Computed values

formula & case & theory & remark & QTAIM charge of the reacting Cu atom at the transition state [e] & QTAIM charge of the reacting Hf atom at the transition state [e] & QTAIM charge of the reacting Cl atom at the transition state [e] \\
\hline
Cu (111), bare & reaction HfCl4 → HfCl3* + Cl* at a full inhibitor layer of butanethiol (bound by BuSH → C4H9S* + ½ H2; 6.1 per nm²), A = 1.48 nm² per cell & r2SCAN+rVV10 & an inhibitor lifts off the surface, over an unknown barrier; includes a rearrangement of the surface; the inhibitors move aside, over an unknown barrier & 0.03 & 2.30 & -0.61 \\